Simulation summary

[HSE] SnPdF8 (space group C2/m, #12): calculated minimum direct band gap = 2.79 eV
[HSE] Zn3(PO4)2 (trizinc bis(orthophosphate)) (space group P2_1/c, #14): calculated minimum direct band gap = 5.52 eV
[HSE] Th2Na3KP4 (space group P-3m1, #164): calculated minimum direct band gap = 2.27 eV
[HSE] TiLaSbO6 (space group P312, #149): calculated minimum direct band gap = 4.83 eV